Calculated properties

- one rhodium atom incorporated in gamma-phase TiAl at the aluminum lattice site 2.7 Å below the (110) surface terminated by aluminum, indexed on the four-atom unit cell: r²SCAN+rVV10 on rescaled rev-vdW-DF2 geometries (remark: the same calculation in rev-vdW-DF2 missed its lab check on pure metals; the slab may have a lower magnetic state) Rh_Al defect formation energy with chemical potentials from solid Rh and solid Al -0.60 eV, seg. energy (ref. like site at depth 5.5 Å, negative favors this site) -0.09 eV